First-principles data

Within r²SCANh, Rb3NaLuTaO6 (space group C2) is found to have an electronic permittivity of 3.34, a lowest optical vibration at Γ of 52 cm⁻¹ and a highest vibration at Γ, with the longitudinal shift of 680 cm⁻¹.
Within HSE06+D3, Bi2GeS4 (space group No. 166) is found to have a volume of 23 Å³ per atom.